r2SCAN meta-GGA predicts that ZnTa<sub>2</sub>Ti<sub>2</sub> (Fmmm, No. 69) has a magnetization M of 0.00 μB/atom.
r²SCAN+U gives CoF<sub>3</sub> (C2/c, No. 15) a magnetization M of 0.00 μB/atom.
r²SCAN+rVV10 predicts that CuC<sub>10</sub>N<sub>2</sub>H<sub>8</sub>I<sub>2</sub>Cl<sub>2</sub> (P-1, No. 2) has a magnetization M of 0.00 μB/atom.
r2SCAN meta-GGA predicts that PuAcLa<sub>2</sub>O<sub>8</sub> (P2/m, No. 10) has a magnetization M of 0.08 μB/atom.